CuAl2 [I4/mcm], Mg on Cu's site by PBEsol on r²SCAN geometries (remark: not checked against measurements) -> heat of solution of magnesium (references: bulk Mg and bulk Cu) 1.67 eV
NiAl [Pm-3m], O trapped at a vacancy of Al, O next to 4 Al and 1 Ni, one Ni atom moved from its own site to a site of Al, including the vacancy's formation, O taken from H2O with release of H2, removed Al referred to the pure element by RPBE on rescaled r²SCAN geometries (remark: not checked against measurements) -> dissolution energy neglecting zero-point vibrations 2.83 eV, solution energy E_sol with r²SCAN ZPE 2.61 eV
tetragonal Al3Ti [I4/mmm, tetragonal], Fe_Ti, rich conditions defined by equilibrium with the elemental solids or by vacancy formation energies falling to zero, other intermetallic or compound phases disregarded by PBEsol on r²SCAN geometries (remark: not checked against measurements) -> dissolution energy of Fe from bulk Fe (Ti-rich) 1.27 eV, dissolution energy of Fe from bulk Fe (Al-rich) -0.35 eV
amorphous carbon hydrogenated to 36 at.% H (model composition C96H54), one HF molecule, lowest-energy site in one cell, centered 2.75 Å from the nearest atom of the pristine glass, shortest contact H–C 2.04 Å by r²SCAN on r²SCAN+rVV10 geometries (remark: not checked against measurements; the glass is a bond-switching model) -> energy of solution from the gas phase (negative if energetically favourable) -0.44 eV
hydrogenated amorphous silicon carbonitride (SiCN:H) with 21% H (modelled as Si46N32C26H28), one He atom, at one cell's lowest site, centred 2.37 Å from the nearest atom of the undisturbed glass, closest contact He to H 2.39 Å by rev-vdW-DF2 on r²SCAN+rVV10 geometries (remark: not checked against measurements; the glass is a bond-switching model) -> energy of solution from the gas phase (negative if energetically favourable) -0.01 eV
TiSi2 [Fddd], interstitial C, most stable site, C next to 4 Si, C taken from diamond by r²SCAN (remark: not checked against measurements) -> dissolution energy neglecting zero-point vibrations 1.97 eV
Ir interstitial in a-Ta4N, relaxation started from the biggest holes in the network, averaged over sites by r²SCAN (remark: not checked against measurements; a learned potential made the glass) -> E_sol vs. bulk Ir -1.39 eV
IrAl [Pm-3m], F trapped at a vacancy of Al, F next to 8 Ir and 6 Al, including the vacancy's formation, F taken from F2 gas, removed Al referred to the pure element by RPBE on rescaled r²SCAN geometries (remark: not checked against measurements; the real crystal is probably full of vacancies, unlike this ideal one) -> dissolution energy neglecting zero-point vibrations 1.52 eV, solution energy E_sol with r²SCAN ZPE 1.53 eV
Mg interstitial in a-Si2N2O, +2 charge state, Fermi level at the middle of the gap, averaged over supercells using the most stable site in each by HSE06 on r²SCAN geometries (remark: not checked against measurements; a learned potential made the glass; the guest binds to a flaw of the glass in some cells) -> solution energy with a gas-phase Mg atom as reference -1.73 eV
Pb interstitial in a-SiO2, +1 charge state, Fermi level at the middle of the gap, averaged over supercells using the most stable site in each by r²SCAN+rVV10 on r²SCAN geometries (remark: not checked against measurements; a learned potential made the glass) -> E_sol vs. bulk Pb 1.43 eV, solution energy with a gas-phase Pb atom as reference -1.67 eV
an extra Re atom in amorphous Ti42C17N41, relaxed from the largest voids, mean over sites by RPBE on r²SCAN geometries (remark: not checked against measurements; a learned potential made the glass) -> E_sol vs. bulk Re 1.41 eV
amorphous SiO2 of low density, one CH4 molecule, at one cell's lowest site, centred 3.45 Å from the nearest atom of the undisturbed glass, closest contact H to O 2.72 Å by r²SCAN+rVV10 (remark: not checked against measurements; the glass is a bond-switching model) -> energy of solution from the gas phase (negative if energetically favourable) -0.29 eV, ΔZPE of dissolution 0.03 eV
orthorhombic NiSi [Pnma, orthorhombic], one Cl atom captured by the Ni monovacancy, Cl coordinated by 5 Ni and 1 Si, one Si displaced from its site onto the Ni sublattice, vacancy formation energy included, Cl from HCl with H2 as by-product, removed Ni referenced to elemental Ni by r²SCAN (remark: not checked against measurements) -> dissolution energy neglecting zero-point vibrations 5.65 eV, ZPE-corrected solution energy 5.64 eV
cubic Al3Sc [Pm-3m, cubic], Mo_Al, rich conditions defined by equilibrium with the elemental solids or by vacancy formation energies falling to zero, other intermetallic or compound phases disregarded by optB86b-vdW on r²SCAN geometries (remark: not checked against measurements) -> dissolution energy of Mo from bulk Mo (Al-rich) 0.90 eV, dissolution energy of Mo from bulk Mo (Sc-rich) 0.26 eV
Y interstitial in a-Si3N4, net charge 0, mean of per-cell minimum-energy sites by r²SCAN+rVV10 on r²SCAN geometries (remark: not checked against measurements; a learned potential made the glass; the guest binds to a flaw of the glass in some cells; an electronic state is unsure; charge or spin leaves the guest in some cells) -> E_sol vs. bulk Y -1.46 eV, solution energy with a gas-phase Y atom as reference -5.80 eV
Si4O5N2 with an amorphous structure, one CO molecule, lowest-energy site in one cell, centered 2.69 Å from the nearest atom of the pristine glass, shortest contact C–O 2.78 Å by r²SCAN on r²SCAN+rVV10 geometries (remark: not checked against measurements; a learned potential made the glass; for the intact gas, which may also react with the glass) -> energy of solution from the gas phase (negative if energetically favourable) 0.13 eV
Ga interstitial in a-Si2N2O, +2 charge state, Fermi level at the middle of the gap, averaged over supercells using the most stable site in each by PBEsol on r²SCAN geometries (remark: not checked against measurements; a learned potential made the glass; the guest binds to a flaw of the glass in some cells; the glass settled further in some cells) -> E_sol vs. bulk Ga 3.29 eV, solution energy with a gas-phase Ga atom as reference 0.23 eV
MoP [P-6m2], Ru on P's site by r²SCAN (remark: not checked against measurements) -> heat of solution of ruthenium (references: bulk Ru and bulk P) 4.60 eV
CH2-bridged OSG (SiCOH) with CH2 at 25% of the bridging sites (modeled as Si32C16O48H32), one Xe atom, lowest-energy site in one cell, centered 2.72 Å from the nearest atom of the pristine glass, shortest contact Xe–H 2.89 Å by r²SCAN+rVV10 (remark: not checked against measurements; the glass is a bond-switching model) -> energy of solution from the gas phase (negative if energetically favourable) -0.20 eV, ΔZPE of dissolution 0.01 eV
cubic NTi [Fm-3m, cubic], Zn_i by optB86b-vdW on r²SCAN geometries (remark: not checked against measurements) -> impurity formation energy of Zn with μ_Zn = E_bulk(Zn) 9.14 eV
Cu interstitial in a-SiO2, +1 charge state, Fermi level at the middle of the gap, averaged over supercells using the most stable site in each by HSE06 on r²SCAN geometries (remark: not checked against measurements; a learned potential made the glass) -> solution energy with a gas-phase Cu atom as reference -1.68 eV
InGaZnO4 with an amorphous structure, one H2O molecule, lowest-energy site in one cell, centered 2.09 Å from the nearest atom of the pristine glass, shortest contact H–O 1.45 Å by r²SCAN+rVV10 (remark: not checked against measurements; a learned potential made the glass; for the intact gas, which may also react with the glass) -> energy of solution from the gas phase (negative if energetically favourable) -0.83 eV, ΔZPE of dissolution 0.10 eV
CoSi2 [Fm-3m], W on Co's site, rich limits set by the pure elements or spontaneous vacancies, ignoring other compounds by PBEsol on r²SCAN geometries (remark: not checked against measurements) -> dissolution energy of W from bulk W (Co-rich) 3.48 eV, dissolution energy of W from bulk W (Si-rich) 1.75 eV
tetragonal Si2W [I4/mmm, tetragonal], Al_Si by r²SCAN (remark: not checked against measurements; may not be converged with the cell's size) -> heat of solution of aluminum (references: bulk Al and bulk Si) -0.12 eV
an extra Sr atom in hydrogenated amorphous silicon nitride (SiN:H) with 20% H, charge +2, Fermi level at mid-gap, mean over cells' lowest sites by DD-PBE0 on r²SCAN geometries (remark: not checked against measurements; the glass is a bond-switching model; the guest binds to a flaw of the glass in some cells) -> solution energy with a gas-phase Sr atom as reference -3.44 eV
cubic CTa [Fm-3m, cubic], one B atom captured by the C monovacancy, B coordination: 6 Ta, incl. E_f(V_C) vs. elemental C, B source: B2H6, H2 released by RPBE on rescaled r²SCAN geometries (remark: not checked against measurements) -> dissolution energy neglecting zero-point vibrations 0.08 eV, solution energy E_sol with r²SCAN ZPE -0.22 eV
Cu interstitial in a-WSi2, relaxation started from the biggest holes in the network, averaged over sites by PBEsol on r²SCAN geometries (remark: not checked against measurements; a learned potential made the glass) -> E_sol vs. bulk Cu -0.10 eV
Al interstitial in a-Al2O3, +3 charge state, Fermi level at the middle of the gap, averaged over supercells using the most stable site in each by HSE06 on r²SCAN geometries (remark: not checked against measurements; a learned potential made the glass) -> solution energy with a gas-phase Al atom as reference -6.30 eV
interstitial metal atom, Mg, in a-SiN:H with hydrogen concentration of 20 at.%, net charge 0, mean of per-cell minimum-energy sites by HSE06 on r²SCAN geometries (remark: not checked against measurements; the glass is a bond-switching model; the guest binds to a flaw of the glass in some cells) -> solution energy with a gas-phase Mg atom as reference -2.16 eV
amorphous TiO2, one He atom, at one cell's lowest site, centred 2.58 Å from the nearest atom of the undisturbed glass, closest contact He to O 2.62 Å by r²SCAN on r²SCAN+rVV10 geometries (remark: not checked against measurements; a learned potential made the glass) -> energy of solution from the gas phase (negative if energetically favourable) 0.08 eV
Mg interstitial in a-MgSiO3, +2 charge state, Fermi level at the middle of the gap, averaged over supercells using the most stable site in each by r²SCAN+rVV10 on r²SCAN geometries (remark: not checked against measurements; a learned potential made the glass; the glass settled further in some cells) -> E_sol vs. bulk Mg -2.50 eV, solution energy with a gas-phase Mg atom as reference -4.32 eV
amorphous silicon oxycarbide with 9% C and no H (modelled as Si42C10O64), one H2 molecule, at one cell's lowest site, centred 3 Å from the nearest atom of the undisturbed glass, closest contacts H to O 2.71 Å and H to O 2.94 Å by rev-vdW-DF2 on r²SCAN+rVV10 geometries (remark: not checked against measurements; the glass is a bond-switching model) -> energy of solution from the gas phase (negative if energetically favourable) -0.13 eV